DFT results

hybrid DFT (HSE06) gives Tl4Ga4S6TeSe (Cm) (remark: doubtful: it relaxed to a cell whose proportions differ from the given one's by over 8%) an energy of mixing from Tl2Ga2S3Te and Tl2Ga2S3Se in the Pm structure of 0.832 meV/atom.